At the DFT-LDA level, Al2Ru (I4/mmm) (P = 15 GPa) (remark: without LO-TO splitting) shows a highest phonon wavenumber at q = 0 (without LO–TO splitting) of 495 cm-1.